Calculated properties

formula & space group & case & method & remark & result \\
\hline
ordered Ba0.5Ca0.5TiO3 & Cmcm, No. 63 & using the SrCaTi2O6 cell parameters & HSEsol & - & calculated Eg^dir 3.421 eV \\
Sn2TiS3Se3 & - & isolated sheet & PBE & doubtful & VBM depth below vacuum 5.88 eV \\
ordered Sn0.125Si0.875 & Amm2, No. 38 & (001) plane strained biaxially by +2%, remaining dimensions unchanged & r²SCAN & - & total energy per atom referenced to zero strain 10.70 meV per atom; average in-plane stress (tensile positive) 3.759 GPa \\
ordered Al0.75Ga0.25P & P-43m, No. 215 & (111) in-plane biaxial strain of -0.8% & r2SCAN+D4 & - & directional harmonic mean hole mass ⟨1/mh*⟩⁻¹ 0.332 m0 \\